- orthorhombic cobalt rhodium germanide (CoRhGe<sub>2</sub>) (No. 26): DFT (r2SCAN) mean atoms-in-molecules (AIM) charge on Co -0.03 e, mean atoms-in-molecules (AIM) charge on Rh -0.42 e, mean atoms-in-molecules (AIM) charge on Ge 0.22 e
- cubic lead holmium aluminum oxide (Pb<sub>2</sub>HoAl<sub>3</sub>O<sub>8</sub>) (No. 224): hybrid DFT (HSE06) (remark: 4f levels left out) computed energy band gap 4.07 eV